Simulation summary

Calculations on one P atom on ML h-BN (freestanding, no defects) (saddle-point configuration for penetration) with rev-vdW-DF2 on r2SCAN+rVV10 geometries (remark: bonds of the sheet break open; the guest pulls one of the sheet's atoms from its place) yield a net spin magnetisation of 1 μ_B.
Calculations on a regular C-C bond with added H near the interface of SiO2 on the polar faces of 4H-SiC (model 4) (1.1 Å into the 4H-SiC from interface 1, the Si face, (0001), of 4H-SiC against SiO2) with HSE06 (remark: one site in one model; the passivant doesn't stay bonded at the defect; the defect moves or rebonds away from this site) yield a M_tot (spin) for charge state 0 of 1 μ_B, a d_min of the H atom (bond to C, q = 0) of 1.106 Å, an IAO charge of the H atom, charge state 0 of 0.20 e and a Hirshfeld spin on the main spin-bearing atom, C, q = 0 of 0.48 μ_B.
With HSE06, we obtain for a near-interface O vacancy with added NH, for a-Al₂O₃ on a-InGaZnO₄ (0.2 Å into the a-InGaZnO₄ from interface 1) (remark: one site in one model) a M_tot (spin) for charge state +1 of 1 μ_B and a Hirshfeld spin on the main spin-bearing atom, N, q = +1 of 0.74 μ_B.
With HSE06, we obtain for O vacancy in the vicinity of the a-In₃GaZn₂O₈/a-Al₂O₃ interface (4.2 Å from interface 2 in a-In₃GaZn₂O₈, coordinated by 3 In) (remark: one site in one model) a M_tot (spin) for charge state +1 of 1 μ_B, a minimum indium–indium separation across the vacancy in the +1 charge state of 3.30 Å and a Hirshfeld spin on the main spin-bearing atom, In, q = +1 of 0.27 μ_B.